DFT results

According to r2SCAN meta-GGA, the (001) surface of ErNi2Si2 [I4/mmm] (no spin) has a surface energy σ of 1.95 J/m².

According to r2SCAN+rVV10, harmonic, orthorhombic BaMgTe2 [Pnma] has a r2SCAN+vdW rms vibrational amplitude of Te per Cartesian direction at 298 K of 0.1145 Å.